DFT results

When ZrNbN (zirconium niobium nitride) [P4/nmm] is calculated with SevenNet-0 (machine-learned potential), the energy of formation is -1.1 eV/atom.
When ordered AlP0.6As0.4 [C2] is calculated with LDA (remark: doubtful: it includes the strain energy of another functional's geometry), the energy of formation is -0.5 eV/atom.
When ordered HgSe0.4Te0.6 [I-4m2] is calculated with r2SCAN, the energy of formation is -0.2 eV/atom.
When Pd3AuSb8 [R-3] is calculated with OFR2 (remark: doubtful: it includes the strain energy of another functional's geometry), the energy of formation is -0.3 eV/atom.
We ran MS-B86bl on VPt8 [I4/mmm] (remark: doubtful: it includes the strain energy of another functional's geometry) and found that its energy of formation is -0.3 eV/atom.
We ran r2SCAN on ordered Fe2Se1.5S1.5 [R32] (remark: doubtful) and found that its energy of formation is -0.3 eV/atom.
When Ru5Ir6Co [Immm] is calculated with PBEsol, the energy of formation is 0.0 eV/atom.
We ran r²SCAN+rVV10 on Ag2In3 [C2/m] (remark: doubtful: it includes the strain energy of another functional's geometry) and found that its energy of formation is 0.0 eV/atom.
When SrMgRh4 [F-43m] is calculated with LDA, the energy of formation is -0.2 eV/atom.
When Al3AsSb2 [P63mc] is calculated with HSE06, the energy of formation is -0.4 eV/atom.
When Zn3SiGe2P6 [C2] is calculated with r2SCAN, the energy of formation is -0.3 eV/atom.
We ran mBEEF on ScMoC2 (scandium molybdenum carbide) [P63/mmc] (remark: doubtful: it includes the strain energy of another functional's geometry) and found that its energy of formation is -0.4 eV/atom.
We ran r2SCAN on Ag6CuPt7 [Amm2] and found that its energy of formation is 0.0 eV/atom.
We ran r2SCAN on a 2D sheet of Hf2ZrS3Se3 [P31m] (1 layer) (remark: doubtful: it includes the strain energy of another functional's geometry) and found that its energy of formation is -1.7 eV/atom.
We ran r2SCAN on La3Pt2Cu4 intermetallic [C2/m] and found that its energy of formation is -0.6 eV/atom.
We ran PBEsol on MnReFe4Al6 intermetallic [C2/m] and found that its energy of formation is -0.3 eV/atom.
When Sc5CoAg4 intermetallic [P4/mmm] is calculated with r²SCAN+rVV10, the energy of formation is -0.3 eV/atom.
We ran MS0 on BaVN3 [Cmcm] (remark: doubtful: it includes the strain energy of another functional's geometry) and found that its energy of formation is -0.9 eV/atom.
We ran HSE06 on Y3PtIn3Sn2 intermetallic [P-62m] (remark: doubtful: it includes the strain energy of another functional's geometry) and found that its energy of formation is -0.8 eV/atom.
We ran HSE06+D3(BJ) on TaWS2Se2 [Cm] (remark: doubtful: it includes the strain energy of another functional's geometry) and found that its energy of formation is -0.9 eV/atom.
When LaAuAl3Ga3 intermetallic [P4mm] is calculated with PBEsol, the energy of formation is -0.4 eV/atom.
We ran PBEsol on Sc6Zn6Sn2Si (scandium zinc tin silicide) [C2/m] and found that its energy of formation is -0.5 eV/atom.
We ran LDA on Ti2Mo [I4/mmm] (remark: doubtful: it includes the strain energy of another functional's geometry) and found that its energy of formation is 0.0 eV/atom.
We ran MACE-MPA-0 (machine-learned potential) on CsNa2TaSe3S [Cm] and found that its energy of formation is -1.1 eV/atom.